Relaxed structures from a DFT study of interstitial O near the interface of SiO2 on Si(110)

They can include metastable forms and reference structures, such as a clean host or a free molecule. Learned potentials proposed many of the starting structures, and made any amorphous part.

A periodic cell (H6O74Si152), relaxed in r2SCAN:
232
Lattice="10.8886 0 0 0 11.5491 0 -0.1241 0.8352 31.0585" pbc="T T T"
Si 1.501 4.094 0.518
Si 1.474 0.32 0.584
Si 7.878 2.157 0.596
Si 7.923 6.073 0.628
Si 2.887 2.198 0.748
Si 2.843 6.044 0.655
Si 1.411 7.898 0.653
Si 2.697 9.871 0.664
Si 6.597 0.203 0.811
Si 6.628 4.131 0.821
Si 6.658 8.036 0.823
Si 8.044 9.927 0.793
Si 10.853 0.314 2.448
Si 9.447 2.198 2.393
Si 10.871 4.094 2.397
Si 9.49 6.03 2.433
Si 10.843 7.956 2.522
Si 9.514 9.912 2.608
Si 4.042 6.03 2.668
Si 5.343 7.992 2.724
Si 3.961 9.891 2.652
Si 5.329 0.246 2.75
Si 4.031 2.202 2.773
Si 5.379 4.114 2.769
Si 8.176 2.191 4.44
Si 1.224 4.088 4.43
Si 1.228 0.318 4.458
Si 2.555 6.001 4.468
Si 8.174 6.034 4.452
Si 1.256 7.962 4.494
Si 6.819 7.967 4.526
Si 2.534 9.938 4.484
Si 6.804 0.27 4.563
Si 2.622 2.204 4.605
Si 6.823 4.114 4.581
Si 8.166 9.9 4.556
Si 5.168 7.971 6.177
Si 3.95 5.981 6.333
Si 3.941 9.956 6.337
Si 10.853 0.272 6.45
Si 9.494 2.193 6.418
Si 10.849 4.123 6.425
Si 9.498 6.052 6.429
Si 5.415 0.259 6.462
Si 4.062 2.2 6.486
Si 5.425 4.134 6.471
Si 10.859 7.966 6.465
Si 9.507 9.89 6.492
O 5.756 7.998 7.688
Si 8.126 2.196 8.346
Si 1.369 0.261 8.374
Si 6.777 0.253 8.401
Si 2.717 2.2 8.407
Si 1.364 4.134 8.355
Si 6.78 4.138 8.407
Si 8.213 6.018 8.415
Si 2.743 6.061 8.365
Si 1.363 7.969 8.379
Si 2.742 9.88 8.379
Si 8.22 9.93 8.464
Si 6.975 7.972 8.759
Si 0.03 0.291 10.324
Si 4.081 2.197 10.332
Si 9.521 2.195 10.269
Si 0.021 4.109 10.299
Si 5.443 4.124 10.339
Si 9.569 6.035 10.328
Si 4.112 6.065 10.313
Si 0.029 7.972 10.33
Si 4.109 9.877 10.338
Si 5.441 11.817 10.335
Si 9.583 9.915 10.366
Si 5.496 7.972 10.557
Si 8.174 2.193 12.207
Si 1.377 4.123 12.227
Si 8.189 6.046 12.247
Si 2.74 6.052 12.229
Si 6.82 11.81 12.245
Si 2.731 2.199 12.258
Si 6.819 4.124 12.252
Si 1.379 7.976 12.271
Si 2.74 9.899 12.271
Si 8.203 9.904 12.278
Si 1.379 11.825 12.258
Si 6.85 7.983 12.437
Si 9.553 2.191 14.112
Si 0.014 4.116 14.148
Si 4.117 6.067 14.149
Si 4.113 2.183 14.153
Si 5.449 4.114 14.172
Si 9.545 6.052 14.158
Si 0.017 7.976 14.209
Si 4.07 9.906 14.24
Si 9.545 9.898 14.206
Si 0.02 11.822 14.186
Si 5.457 11.819 14.165
Si 5.446 7.994 14.309
Si 8.241 2.2 16.045
Si 1.491 4.098 15.981
Si 2.743 6.06 16.041
Si 8.109 6.051 16.02
Si 2.809 2.162 16.093
Si 6.817 4.096 16.08
Si 8.115 9.908 16.085
Si 1.355 11.853 16.132
Si 6.817 11.853 16.077
Si 1.335 7.967 16.175
Si 2.699 9.902 16.193
Si 6.749 7.989 16.261
Si 9.535 5.939 17.838
Si 0.201 4.189 17.878
Si 4.153 2.18 18.039
Si 9.657 2.33 17.951
Si 5.481 4.113 18.034
Si 4.053 5.986 17.979
Si 10.716 7.962 18.027
Si 9.45 9.961 17.987
Si 5.488 11.795 18.019
Si -0.023 11.825 18.065
Si 5.312 7.936 18.188
Si 4.019 9.974 18.18
H 3.247 2.186 19.227
O 8.61 2.766 19.155
O 8.627 5.52 19.16
O 1.022 4.331 19.317
O 3.105 5.954 19.324
O 6.464 11.7 19.343
O 6.395 4.148 19.416
O 8.566 10.075 19.382
O 0.887 11.616 19.424
O 6.106 7.65 19.621
O 3.156 10.289 19.563
Si 7.98 4.146 19.734
Si 1.923 5.334 20.224
Si 0.306 7.925 20.315
Si 7.457 10.836 20.275
Si 1.794 10.664 20.375
O 1.052 6.563 20.811
O 1.086 9.27 20.779
H 9.868 7.95 20.96
Si 6.113 8.181 21.14
O 6.675 9.698 21.119
O 8.306 4.126 21.292
O 8.112 11.88 21.319
O 2.531 4.515 21.462
O 4.623 8.228 21.791
O 1.986 11.467 21.752
O 6.974 7.195 22.115
O 3.131 2.106 22.384
O 4.981 3.99 22.373
Si 3.386 3.695 22.53
Si 8.753 4.604 22.748
Si 7.722 0.834 22.806
O 6.626 2.013 22.801
O 9.197 6.169 22.821
Si 2.112 0.988 22.953
O 10.002 3.732 23.254
Si 8.098 7.268 23.294
O 0.737 1.701 23.429
Si 6.107 3.415 23.402
Si 4.436 8.341 23.397
O 8.414 8.862 23.465
O 9.058 1.285 23.566
O 7.398 4.367 23.627
O 7.038 11.17 23.592
O 3.187 9.275 23.765
Si 10.238 2.297 23.971
O 4.118 6.861 23.997
O 5.808 8.938 24.035
O 2.952 4.065 24.056
Si 7.224 9.711 24.211
O 2.702 11.781 24.262
H 0.341 9.243 24.592
O 0.77 10.101 24.589
Si 2.369 10.27 24.75
O 5.355 3.275 24.842
O 7.806 6.841 24.849
Si 3.904 3.802 25.35
Si 3.605 6.697 25.529
O 10.141 2.534 25.579
O 2 6.954 25.623
O 7.577 9.911 25.776
O 10.278 7.157 25.897
O 9.073 4.879 26.122
O 4.005 5.237 26.106
Si 8.803 6.472 26.076
H 6.685 0.71 26.286
O 3.253 2.682 26.298
O 2.828 10.015 26.287
O 4.362 7.855 26.353
Si 9.454 3.432 26.737
Si 0.797 7.023 26.699
Si 6.752 10.889 26.79
O 5.275 10.296 26.958
Si 4.047 9.281 27.052
O 8.107 2.792 27.383
O 8.133 7.032 27.431
O 1.344 1.295 27.547
O 0.864 5.732 27.64
Si 2.624 2.263 27.713
O 0.998 8.285 27.673
O 10.45 3.57 28.01
O 7.448 10.859 28.25
O 9.835 12.015 28.333
O 2.155 3.609 28.492
O 9.663 9.413 28.484
O 3.704 1.457 28.613
Si 0.777 4.449 28.596
O 3.821 8.891 28.609
Si 7.418 3.341 28.745
O 7.332 4.94 28.685
Si 0.515 12.113 28.724
O 5.899 2.81 28.826
Si 7.387 6.538 28.768
O 5.878 7.132 28.833
Si 0.338 9.168 28.835
O 1.088 10.605 28.9
Si 8.911 10.793 28.881
Si 4.732 7.986 29.602
Si 4.774 2.034 29.676
O 0.651 1.333 30.146
O 8.268 2.904 30.067
O 0.541 4.872 30.138
O 8.26 6.965 30.079
O 0.454 8.495 30.297
O 3.734 6.991 30.404
O 5.488 0.866 30.534
O 8.847 10.871 30.491
O 5.498 8.996 30.601
H 3.499 10.7 30.569
O 3.986 3.023 30.687
H 5.535 5.043 30.758

A periodic cell (H6O74Si152, charge +1, net moment 1 μB), relaxed in r2SCAN:
232
Lattice="10.8886 0 0 0 11.5491 0 -0.1241 0.8352 31.0585" pbc="T T T"
Si 1.558 4.092 0.503
Si 1.541 0.318 0.573
Si 7.969 2.154 0.594
Si 8.005 6.082 0.603
Si 1.473 7.897 0.641
Si 2.952 2.199 0.733
Si 2.903 6.041 0.661
Si 2.764 9.865 0.673
Si 6.671 0.206 0.803
Si 6.72 4.135 0.816
Si 6.73 8.042 0.808
Si 8.122 9.927 0.768
Si 9.541 2.197 2.404
Si 0.075 4.105 2.402
Si 9.566 6.035 2.407
Si 0.063 0.297 2.458
Si 0.041 7.953 2.525
Si 9.589 9.912 2.58
Si 5.396 0.238 2.733
Si 4.113 2.205 2.746
Si 5.451 4.117 2.747
Si 4.111 6.039 2.678
Si 5.425 7.989 2.714
Si 4.032 9.884 2.664
Si 8.221 2.188 4.42
Si 1.352 4.107 4.425
Si 8.236 6.028 4.404
Si 1.359 0.298 4.457
Si 2.701 6.031 4.541
Si 1.351 7.963 4.499
Si 6.877 7.97 4.523
Si 8.229 9.901 4.508
Si 6.85 0.269 4.555
Si 2.712 2.198 4.572
Si 6.869 4.121 4.575
Si 2.684 9.894 4.559
Si 9.607 6.008 6.328
Si 0.045 0.301 6.401
Si 9.522 2.194 6.397
Si 0.039 4.08 6.372
Si 0.021 7.959 6.431
Si 5.456 7.964 6.394
Si 9.615 9.936 6.396
Si 5.453 0.271 6.459
Si 4.079 2.202 6.482
Si 5.462 4.114 6.469
Si 4.086 6.042 6.458
Si 4.082 9.899 6.466
Si 7.04 7.967 8.097
Si 8.261 5.983 8.225
Si 8.141 2.19 8.339
Si 1.347 4.126 8.348
Si 8.255 9.947 8.275
Si 1.349 0.273 8.375
Si 6.786 0.257 8.387
Si 2.716 2.194 8.402
Si 6.794 4.141 8.392
Si 2.717 6.047 8.387
Si 1.347 7.973 8.384
Si 2.717 9.886 8.406
O 6.377 7.941 9.573
Si 4.066 2.201 10.325
Si 9.49 2.197 10.273
Si 5.42 4.138 10.327
Si 10.846 4.129 10.275
Si 9.473 6.067 10.257
Si -0.026 7.965 10.31
Si 9.476 9.879 10.295
Si -0.042 11.803 10.303
Si 5.415 11.797 10.324
Si 3.968 6.013 10.387
Si 3.969 9.933 10.41
Si 5.211 7.968 10.694
Si 2.667 2.191 12.234
Si 8.118 2.19 12.2
Si 1.276 4.108 12.236
Si 8.096 6.066 12.198
Si 8.108 9.875 12.236
Si 6.76 11.812 12.248
Si 6.76 4.129 12.255
Si 2.622 6.023 12.293
Si 1.289 7.976 12.28
Si 2.626 9.916 12.332
Si 1.276 11.836 12.265
Si 6.715 7.985 12.477
Si 4.034 2.182 14.145
Si 9.461 2.192 14.126
Si 9.454 6.058 14.121
Si 5.381 4.107 14.174
Si 10.809 4.107 14.152
Si 4.037 6.059 14.182
Si 10.822 7.971 14.211
Si 9.456 9.894 14.174
Si 5.388 11.815 14.168
Si 10.817 11.823 14.194
Si 3.991 9.91 14.273
Si 5.36 7.987 14.364
Si 1.406 4.097 15.984
Si 8.039 6.042 15.999
Si 2.732 2.159 16.089
Si 8.162 2.195 16.058
Si 6.737 4.094 16.092
Si 2.664 6.052 16.066
Si 8.049 9.903 16.07
Si 6.742 11.85 16.085
Si 1.275 11.852 16.136
Si 1.257 7.965 16.181
Si 2.621 9.902 16.215
Si 6.689 7.985 16.289
Si 9.466 5.934 17.824
Si 0.134 4.181 17.895
Si 4.075 2.175 18.039
Si 9.586 2.324 17.962
Si 3.982 5.987 18.003
Si 10.647 7.954 18.033
Si 9.389 9.957 17.974
Si 5.417 11.79 18.03
Si 5.403 4.109 18.053
Si 10.802 11.82 18.079
Si 5.257 7.93 18.209
Si 3.955 9.964 18.193
O 8.52 2.76 19.144
O 8.525 5.518 19.118
H 3.159 2.171 19.219
O 0.968 4.332 19.322
O 3.038 5.969 19.346
O 6.397 11.708 19.349
O 6.315 4.137 19.433
O 8.486 10.07 19.351
O 0.831 11.605 19.428
O 6.06 7.648 19.631
O 3.094 10.271 19.573
Si 7.906 4.146 19.73
Si 1.862 5.33 20.246
Si 0.238 7.92 20.328
Si 7.404 10.842 20.269
Si 1.736 10.655 20.387
O 0.976 6.553 20.824
O 1.019 9.265 20.786
H 9.792 7.953 20.95
O 6.633 9.704 21.119
Si 6.08 8.184 21.15
O 8.291 4.143 21.27
O 8.091 11.882 21.294
O 2.485 4.507 21.472
O 4.593 8.234 21.799
O 1.954 11.461 21.755
O 6.953 7.202 22.116
O 3.124 2.099 22.374
O 4.958 3.999 22.355
Si 3.366 3.692 22.528
Si 8.741 4.619 22.727
Si 7.713 0.849 22.783
O 6.626 2.035 22.761
O 9.189 6.184 22.791
Si 2.102 0.987 22.952
O 9.988 3.743 23.233
Si 8.094 7.282 23.281
O 0.731 1.712 23.409
Si 6.099 3.429 23.373
Si 4.427 8.351 23.407
O 8.4 8.878 23.44
O 9.052 1.297 23.538
O 7.384 4.391 23.602
O 7.026 11.192 23.576
O 3.169 9.27 23.785
Si 10.232 2.308 23.947
O 4.141 6.864 24.003
O 5.799 8.961 24.032
O 2.95 4.058 24.06
Si 7.218 9.732 24.193
O 2.692 11.782 24.262
O 0.768 10.105 24.648
H 0.336 9.249 24.663
O 5.364 3.274 24.819
O 7.835 6.853 24.84
Si 2.37 10.275 24.773
Si 3.921 3.801 25.342
Si 3.632 6.694 25.535
O 10.158 2.538 25.556
O 2.027 6.949 25.62
O 7.589 9.93 25.755
O 10.313 7.166 25.893
O 9.106 4.887 26.114
O 4.029 5.231 26.103
Si 8.837 6.481 26.059
H 6.681 0.72 26.29
O 3.293 2.676 26.299
O 2.862 10.029 26.304
O 4.382 7.852 26.365
Si 9.493 3.438 26.721
Si 0.829 7.022 26.696
Si 6.773 10.896 26.785
O 5.31 10.284 26.99
Si 4.074 9.278 27.065
O 8.152 2.794 27.377
O 8.167 7.043 27.414
O 1.402 1.287 27.551
O 0.898 5.735 27.644
Si 2.675 2.262 27.715
O 1.044 8.281 27.674
O 10.496 3.566 27.991
O 7.499 10.869 28.232
O 9.893 12.015 28.313
O 2.198 3.605 28.497
O 9.712 9.41 28.476
O 3.76 1.462 28.618
Si 0.818 4.444 28.587
O 3.855 8.879 28.625
Si 7.479 3.346 28.74
O 7.405 4.945 28.696
Si 0.567 12.107 28.72
O 5.959 2.824 28.826
Si 7.44 6.545 28.755
O 5.928 7.125 28.836
Si 0.385 9.164 28.833
O 1.137 10.599 28.912
Si 8.963 10.796 28.853
Si 4.788 7.984 29.603
Si 4.838 2.041 29.668
O 0.698 1.323 30.149
O 8.333 2.902 30.062
O 0.585 4.862 30.136
O 8.325 6.986 30.057
O 0.501 8.492 30.3
O 3.814 6.985 30.433
O 5.559 0.878 30.532
O 8.908 10.885 30.465
O 5.564 8.998 30.595
H 3.592 10.7 30.599
O 4.055 3.033 30.682
H 5.627 5.023 30.751

A periodic cell (H6O74Si152), relaxed in r2SCAN:
232
Lattice="10.8886 0 0 0 11.5491 0 -0.1241 0.8352 31.0585" pbc="T T T"
Si 1.507 4.101 0.513
Si 1.472 0.312 0.588
Si 7.887 2.155 0.602
Si 7.911 6.072 0.616
Si 1.411 7.89 0.649
Si 2.885 2.194 0.73
Si 2.851 6.046 0.67
Si 2.695 9.862 0.662
Si 6.597 0.195 0.781
Si 6.627 4.124 0.819
Si 6.658 8.032 0.839
Si 8.046 9.915 0.793
Si 9.471 2.204 2.407
Si 10.876 4.127 2.392
Si 9.466 6.031 2.414
Si 10.859 0.296 2.459
Si 10.832 7.935 2.51
Si 3.958 9.869 2.649
Si 9.512 9.9 2.611
Si 5.303 0.242 2.693
Si 4.054 6.04 2.688
Si 4.021 2.211 2.752
Si 5.38 4.116 2.769
Si 5.365 7.992 2.763
Si 8.169 2.197 4.438
Si 1.229 4.156 4.429
Si 8.18 6.04 4.45
Si 1.248 0.278 4.465
Si 6.8 0.271 4.482
Si 2.545 2.237 4.532
Si 2.64 6.04 4.547
Si 1.228 7.919 4.485
Si 2.526 9.848 4.478
Si 6.823 4.121 4.582
Si 6.816 7.968 4.585
Si 8.162 9.898 4.558
Si 5.167 0.268 6.155
Si 3.933 9.838 6.33
Si 10.858 0.273 6.446
Si 9.496 2.188 6.414
Si 3.956 2.257 6.377
Si 10.846 4.122 6.419
Si 9.49 6.048 6.429
Si 5.426 4.11 6.473
Si 4.064 6.045 6.454
Si 5.416 7.989 6.474
Si 10.852 7.968 6.472
Si 9.505 9.902 6.496
O 5.817 11.714 7.634
Si 1.359 0.273 8.367
Si 2.733 2.186 8.388
Si 8.213 2.232 8.406
Si 1.357 4.113 8.352
Si 6.78 4.109 8.409
Si 2.719 6.045 8.385
Si 8.122 6.055 8.355
Si 1.372 7.981 8.389
Si 6.775 7.997 8.419
Si 2.742 9.913 8.377
Si 8.234 9.857 8.479
Si 6.988 0.266 8.747
Si 4.102 2.187 10.33
Si 9.569 2.213 10.324
Si 0.018 4.144 10.3
Si 5.441 4.125 10.341
Si 4.082 6.052 10.317
Si 9.518 6.054 10.276
Si 0.043 7.947 10.345
Si 4.106 9.915 10.336
Si 0.022 11.82 10.316
Si 5.443 7.979 10.358
Si 9.592 9.867 10.375
Si 5.488 11.828 10.526
Si 2.72 2.2 12.239
Si 8.183 2.203 12.239
Si 1.375 4.141 12.228
Si 8.177 6.056 12.216
Si 6.817 4.127 12.254
Si 2.749 6.051 12.254
Si 1.386 7.966 12.287
Si 6.814 7.984 12.287
Si 2.739 9.9 12.271
Si 8.201 9.888 12.278
Si 1.372 11.817 12.251
Si 6.849 11.812 12.394
Si 4.101 2.185 14.148
Si 9.562 2.2 14.134
Si 0.011 4.131 14.148
Si 9.531 6.062 14.139
Si 5.448 4.111 14.175
Si 4.126 6.068 14.159
Si 0.019 7.972 14.219
Si 5.452 7.997 14.227
Si 4.069 9.903 14.241
Si 9.541 9.887 14.206
Si 0.013 11.817 14.181
Si 5.448 11.823 14.256
Si 1.489 4.113 15.98
Si 2.75 6.067 16.05
Si 8.103 6.055 16.006
Si 2.795 2.169 16.088
Si 8.244 2.204 16.064
Si 6.815 4.096 16.083
Si 8.113 9.908 16.084
Si 1.353 11.848 16.126
Si 6.821 11.858 16.144
Si 1.332 7.965 16.189
Si 6.74 7.992 16.208
Si 2.699 9.897 16.195
Si 9.524 5.942 17.832
Si 0.199 4.199 17.876
Si 4.138 2.186 18.038
Si 9.665 2.333 17.96
Si 5.478 4.112 18.036
Si 4.059 5.991 17.987
Si 10.707 7.962 18.037
Si 9.443 9.964 17.987
Si -0.021 11.823 18.062
Si 5.48 11.804 18.066
Si 5.316 7.942 18.169
Si 4.019 9.974 18.184
O 8.611 5.516 19.148
H 3.224 2.206 19.22
O 8.621 2.762 19.17
O 1.024 4.348 19.312
O 3.111 5.969 19.332
O 6.392 4.129 19.417
O 8.54 10.1 19.367
O 0.892 11.61 19.418
O 6.422 11.72 19.415
O 6.127 7.67 19.6
O 3.148 10.266 19.569
Si 7.977 4.141 19.736
Si 1.927 5.341 20.225
Si 0.3 7.922 20.323
Si 7.451 10.844 20.297
Si 1.789 10.658 20.377
O 1.057 6.566 20.822
O 1.069 9.272 20.789
H 9.861 7.939 20.966
Si 6.127 8.174 21.13
O 6.69 9.69 21.138
O 8.301 4.135 21.293
O 8.131 11.873 21.339
O 2.537 4.508 21.453
O 4.636 8.211 21.781
O 1.986 11.466 21.751
O 6.989 7.185 22.101
O 3.132 2.101 22.384
O 4.986 3.981 22.37
Si 3.39 3.691 22.524
Si 7.73 0.829 22.823
O 6.634 2.008 22.81
Si 8.754 4.599 22.751
O 9.206 6.162 22.829
Si 2.114 0.983 22.955
O 10 3.719 23.25
Si 8.105 7.264 23.29
O 0.74 1.695 23.435
Si 6.109 3.41 23.405
Si 4.447 8.331 23.387
O 8.421 8.857 23.46
O 9.06 1.276 23.593
O 7.4 4.364 23.632
O 7.038 11.165 23.603
O 3.2 9.269 23.755
Si 10.243 2.293 23.98
O 2.952 4.07 24.046
O 4.127 6.855 23.994
O 5.818 8.925 24.028
Si 7.23 9.702 24.211
O 2.707 11.772 24.26
H 0.354 9.223 24.565
O 0.78 10.083 24.583
Si 2.379 10.259 24.743
O 5.349 3.271 24.842
O 7.806 6.841 24.845
Si 3.897 3.801 25.344
Si 3.607 6.694 25.525
O 10.154 2.544 25.586
O 2.002 6.96 25.607
O 7.582 9.895 25.777
O 10.279 7.161 25.892
O 9.074 4.884 26.124
O 3.998 5.233 26.104
Si 8.803 6.477 26.072
O 3.232 2.68 26.282
O 2.834 10.005 26.282
H 6.699 12.246 26.292
O 4.364 7.845 26.358
Si 9.459 3.439 26.741
Si 0.801 7.024 26.686
Si 6.759 10.873 26.792
O 5.279 10.287 26.954
Si 4.051 9.273 27.055
O 8.111 2.797 27.383
O 8.131 7.04 27.425
O 1.336 1.291 27.548
O 0.877 5.726 27.619
Si 2.617 2.259 27.702
O 1.007 8.281 27.666
O 10.448 3.579 28.018
O 7.45 10.836 28.254
O 9.832 12.005 28.335
O 2.155 3.602 28.49
O 9.671 9.402 28.482
O 3.711 1.451 28.584
Si 0.785 4.455 28.59
O 3.826 8.891 28.614
Si 7.416 3.351 28.74
O 7.337 4.95 28.683
Si 0.512 12.107 28.726
O 5.891 2.835 28.803
Si 7.392 6.548 28.767
O 5.887 7.15 28.849
Si 0.346 9.159 28.831
O 1.09 10.6 28.899
Si 8.914 10.778 28.883
Si 4.78 2.032 29.645
Si 4.731 7.992 29.618
O 8.258 2.906 30.066
O 0.554 4.894 30.128
O 8.27 6.97 30.075
O 0.646 1.323 30.151
O 0.464 8.48 30.29
O 3.74 6.987 30.416
O 5.524 0.865 30.479
O 8.854 10.856 30.493
O 5.473 9.002 30.636
H 3.497 10.704 30.566
O 3.983 2.998 30.67
H 5.53 5.013 30.758

A periodic cell (H6O74Si152), relaxed in r2SCAN:
232
Lattice="10.8886 0 0 0 11.5491 0 -0.1241 0.8352 31.0585" pbc="T T T"
Si 1.526 4.096 0.524
Si 1.505 0.313 0.607
Si 7.924 2.15 0.611
Si 7.969 6.082 0.631
Si 2.873 6.046 0.672
Si 1.442 7.898 0.672
Si 2.732 9.867 0.705
Si 6.629 0.203 0.822
Si 2.912 2.199 0.757
Si 6.684 4.134 0.833
Si 8.074 9.923 0.803
Si 6.693 8.032 0.858
Si 9.496 2.186 2.415
Si 0.015 4.099 2.407
Si 9.525 6.038 2.443
Si 0.014 0.29 2.484
Si -0.004 7.96 2.548
Si 9.533 9.902 2.628
Si 4.081 6.044 2.687
Si 4.004 9.883 2.692
Si 5.357 0.249 2.759
Si 4.076 2.216 2.769
Si 5.417 4.127 2.768
Si 5.399 7.997 2.782
Si 8.191 2.194 4.44
Si 1.265 4.104 4.436
Si 1.339 0.302 4.469
Si 2.605 6.012 4.498
Si 8.192 6.039 4.45
Si 1.302 7.967 4.526
Si 6.826 0.27 4.574
Si 2.666 2.218 4.593
Si 6.842 4.118 4.59
Si 6.827 7.956 4.624
Si 2.656 9.899 4.585
Si 8.185 9.899 4.581
Si 0.041 0.344 6.418
Si 9.514 2.227 6.402
Si 10.857 4.149 6.408
Si 3.96 5.942 6.401
Si 9.496 6.072 6.42
Si 5.302 7.831 6.425
Si 9.609 9.981 6.448
Si 5.459 0.255 6.491
Si 4.07 2.17 6.485
Si 5.428 4.096 6.474
Si -0.023 7.988 6.472
Si 4.078 9.865 6.481
Si 8.167 2.32 8.347
O 7.178 9.143 8.285
Si 1.371 0.282 8.374
Si 6.82 0.456 8.406
Si 2.72 2.204 8.406
Si 1.324 4.109 8.353
Si 6.758 4.158 8.408
Si 2.684 6.021 8.382
Si 8.139 6.027 8.359
Si 6.509 7.677 8.408
Si 1.353 7.966 8.387
Si 2.716 9.889 8.402
Si 8.345 10.256 8.388
Si 0.029 0.322 10.319
Si 4.065 2.175 10.336
Si 9.512 2.224 10.283
Si -0.025 4.144 10.291
Si 5.413 4.105 10.342
Si 9.498 6.069 10.284
Si -0.01 7.986 10.313
Si 4.078 9.873 10.328
Si 9.58 9.952 10.346
Si 5.445 11.809 10.316
Si 3.98 5.972 10.354
Si 5.325 7.868 10.409
Si 8.144 2.193 12.204
Si 1.309 4.114 12.236
Si 6.789 4.123 12.248
Si 8.148 6.049 12.214
Si 8.156 9.895 12.223
Si 6.792 11.811 12.238
Si 2.698 2.206 12.254
Si 2.655 6.027 12.271
Si 1.335 7.979 12.26
Si 6.782 7.97 12.268
Si 2.713 9.9 12.262
Si 1.359 11.83 12.258
Si 4.081 2.185 14.145
Si 9.51 2.179 14.114
Si 4.084 6.066 14.144
Si 9.501 6.055 14.133
Si -0.043 4.108 14.152
Si 5.418 4.114 14.168
Si -0.021 7.975 14.197
Si 5.422 7.993 14.212
Si 4.04 9.901 14.224
Si 9.49 9.883 14.17
Si -0.024 11.807 14.17
Si 5.422 11.818 14.154
Si 8.202 2.19 16.044
Si 1.457 4.101 15.971
Si 2.715 6.062 16.039
Si 8.075 6.051 16
Si 2.77 2.159 16.08
Si 6.787 4.093 16.075
Si 8.079 9.902 16.062
Si 1.321 11.842 16.115
Si 6.778 11.846 16.071
Si 1.301 7.965 16.165
Si 6.705 7.985 16.199
Si 2.672 9.894 16.18
Si 9.502 5.937 17.822
Si 9.63 2.325 17.942
Si 0.172 4.188 17.871
Si 4.116 2.177 18.028
Si 5.451 4.107 18.028
Si 4.025 5.982 17.979
Si 10.685 7.959 18.019
Si 9.418 9.956 17.965
Si 5.452 11.791 18.015
Si -0.05 11.816 18.052
Si 5.284 7.934 18.164
Si 3.988 9.968 18.17
O 8.584 2.759 19.146
O 8.586 5.515 19.137
H 3.211 2.184 19.217
O 0.994 4.332 19.31
O 3.082 5.951 19.328
O 6.429 11.706 19.34
O 6.365 4.133 19.411
O 8.531 10.081 19.358
O 0.857 11.604 19.413
O 6.095 7.663 19.594
O 3.123 10.273 19.554
Si 7.952 4.14 19.723
Si 1.897 5.329 20.223
Si 0.276 7.92 20.307
Si 7.432 10.841 20.263
Si 1.764 10.656 20.368
O 1.024 6.559 20.806
O 1.052 9.265 20.777
H 9.834 7.942 20.944
Si 6.109 8.178 21.122
O 6.659 9.7 21.11
O 8.293 4.126 21.277
O 8.097 11.882 21.305
O 2.505 4.508 21.461
O 1.966 11.462 21.743
O 4.625 8.214 21.787
O 6.982 7.197 22.092
O 3.116 2.099 22.377
O 4.964 3.986 22.362
Si 3.369 3.69 22.525
Si 8.742 4.601 22.733
Si 7.713 0.834 22.795
O 6.62 2.016 22.79
O 9.197 6.164 22.804
Si 2.1 0.979 22.947
O 9.987 3.723 23.242
Si 8.104 7.27 23.277
O 0.726 1.693 23.425
Si 6.096 3.417 23.389
Si 4.447 8.335 23.394
O 8.419 8.864 23.442
O 9.047 1.279 23.56
O 7.385 4.375 23.611
O 7.028 11.168 23.58
O 3.201 9.272 23.766
Si 10.228 2.292 23.965
O 4.131 6.858 24.003
O 5.821 8.928 24.03
O 2.944 4.059 24.054
Si 7.233 9.711 24.198
O 2.697 11.774 24.254
H 0.364 9.216 24.615
O 0.784 10.079 24.611
O 5.351 3.274 24.831
O 7.829 6.848 24.839
Si 2.384 10.262 24.756
Si 3.901 3.798 25.345
Si 3.616 6.695 25.535
O 10.14 2.535 25.573
O 2.012 6.962 25.623
O 7.602 9.912 25.759
O 10.295 7.165 25.908
O 9.087 4.885 26.122
O 4.005 5.23 26.104
Si 8.818 6.479 26.072
H 6.713 0.707 26.289
O 3.261 2.675 26.297
O 2.858 10.015 26.291
O 4.375 7.844 26.37
Si 9.471 3.438 26.738
Si 0.815 7.026 26.706
Si 6.782 10.882 26.784
O 5.307 10.286 26.951
Si 4.075 9.278 27.061
O 8.129 2.8 27.394
O 8.141 7.038 27.425
O 1.37 1.291 27.566
O 0.889 5.731 27.641
Si 2.649 2.262 27.721
O 1.028 8.281 27.689
O 10.476 3.573 28.005
O 7.481 10.845 28.243
O 9.865 12.01 28.347
O 2.179 3.608 28.498
O 9.696 9.407 28.495
O 3.74 1.462 28.613
Si 0.802 4.45 28.598
O 3.862 8.904 28.625
O 7.371 4.95 28.703
Si 0.543 12.108 28.743
O 5.927 2.827 28.841
Si 7.448 3.35 28.759
Si 7.417 6.549 28.777
O 5.91 7.145 28.859
Si 0.37 9.164 28.852
O 1.12 10.601 28.915
Si 8.939 10.786 28.887
Si 4.758 7.992 29.627
Si 4.804 2.041 29.683
O 8.301 2.904 30.077
O 0.569 4.875 30.141
O 8.3 6.982 30.08
O 0.68 1.322 30.168
O 0.484 8.497 30.317
O 3.753 6.989 30.412
O 5.524 0.875 30.541
O 8.867 10.866 30.495
H 3.547 10.702 30.619
O 4.006 3.023 30.691
O 5.506 8.986 30.656
H 5.59 5.033 30.769
